Simulation summary

Task: estimate the r2SCAN result for the La-Pd-Cu compound La₂Pd₅Cu₅ (space group Pmmm).
Answer: shear modulus 47 GPa and Young's modulus 125 GPa